Calculated properties

| formula | space group | method | result |
|---|---|---|---|
| Ti₂WRu₃ | Cmmm | DFT-PBE | DOS within ~0.2 eV of EF 1.016 states/eV per atom |
| Li₃Ga | Fm3̄m | DFT-PBE | DOS within ~0.2 eV of EF 0.398 states/eV per atom; average vF 8.162 10⁵ m/s |